1. Sc2SiS [R-3m]: HSE06 elastic Debye temperature θD 483.4 K
2. NaTlTe2 [R-3m]: PBEsol DOS within ~0.2 eV of EF 0.481 states/eV per atom, Fermi-surface average of vF 3.793 10⁵ m/s
3. BaSrPb4Te6 [C2/m]: PET-OMat-S (machine-learned potential) incompressibility 35 GPa
4. PdAl2Se4 [I-42m]: AM05 computed E_gap 0.0 eV
5. VWTaRu [F-43m]: PBEsol incompressibility 267 GPa
6. Ba2AgCu [R3m], -2% biaxial strain in the (11-20) plane: LDA average volume per atom 33 Å^3/atom
7. CdSbO2I [P2_1/m]: AM05 (remark: without LO-TO splitting) maximum zone-center phonon frequency (no LO-TO splitting) 537 cm⁻¹
8. HfRu2Sb [P4/mmm]: r2SCAN a-axis length 4.371 Å, unit cell dimension c 3.478 Å, mass density 12.55 g/cc, mean nearest-neighbor separation 2.793 Å
9. Cu2HgGeS2Te2 [C2], under biaxial strain of +2% in the (010) plane: vdW-DF2 minimum optical phonon frequency ω_min at the Γ point (imaginary modes negative) 31.99 cm⁻¹
10. Au3GeS4 [I-42m]: rev-vdW-DF2 DOS within ~0.2 eV of EF 0.581 states/eV per atom
11. LiS8 [C2/m]: LDA average volume per atom 19 Å^3/atom
12. AgInCl4 [I-4], pressure: 6 GPa: HSE06 (remark: doubtful: it relaxed to a cell whose proportions differ from the given one's by over 8%; without LO-TO splitting) maximum zone-center phonon frequency (no LO-TO splitting) 339 cm⁻¹